Computed values

We ran PBEsol on HSE06 geometries on the H_i–Ti_Ga complex in beta-gallium oxide (charge +1, spin 1/2, on the Ga site with 6 O at a mean 2.00 Å, about C1 symmetry, nucleus: Ga with 4 O at 1.83 to 1.88 Å, 3.46 Å from the atom with the most spin) and found that its nuclear quadrupole coupling constant (NQCC) of gallium-69 is 17.5 MHz and its site spin magnetisation (Voronoi-cell integration) is 0.001 electrons.
When Mn on Ga's site next to a vacancy of N in wurtzite GaN in P63mc (charge -1, spin 2, about C1 symmetry, nucleus: Ga with 3 N at 1.95 to 1.98 Å, 2.83 Å from the atom with the most spin) is calculated with PBEsol on HSE06 geometries (remark: may be spin-contaminated), the nuclear quadrupole coupling constant (NQCC) of gallium-69 is 18.8 MHz and the site spin magnetisation (Voronoi-cell integration) is -0.005 electrons.